Computed values

We ran DFT-r2SCAN on an O atom (bonded to 1 In, 1 Ga and 1 Zn; 2.84 Å from the defect) at interstitial H (charge -1; as H on metal; nearest metals In at 1.8 Å, In at 2.0 Å, In at 3.3 Å, Zn at 3.4 Å and Ga at 3.4 Å) in amorphous InGaZnO4 of low density (5.53 g/cm³) (remark: not checked against measurements; a learned potential made the glass; usually not the lowest form at this charge; without the cell's charged background, about 0.2 eV higher per unit of positive charge; with the core hole its sign may differ) and found that its O 1s binding energy shift in the initial-state approximation, relative to the O mean in the pristine film is -0.54 eV and its initial-state O 1s core-level binding energy shift relative to the same atom in the defect-free structure is -0.35 eV.